Simulation summary

* Zr5Ga2C3 in R-3m: LDA D(E) averaged from about 0.2 eV below to about 0.2 eV above E_F 0.310 states/eV per atom
* NaTaO2 in #194: HSE heat of formation -2.3 eV/atom
* Ba2FeTaO6 in P4/mmm: GAM (remark: not the ground state) calculated energy gap 0.0 eV
* Hf3VCo4 in #123, (001) biaxial strain, ε = +2%: GGA-PBEsol lattice strain Δd/d_0 of the (001) planes -2.261 %
* WIrNi4 in #216: MACE-MPA-0 (machine-learned potential) K_0 321 GPa
* V2Ir in #227, in the Cr2Ir lattice: HSE calculated energy gap 0.0 eV; vs experiment: unstrained V2Ir (phase not stated): band gap 0 eV (a metal, no gap)
* Cs2PdH6 in #225: SOGGA heat of formation -0.3 eV/atom
* In2GaP2As in #107: revTPSS cell volume per atom 20 Å³/atom